First-principles data

Calculations on Ti2HfS4Se2 in Cm with HSE06+D3(BJ) yield a theoretical minimum direct energy gap of 0.919 eV.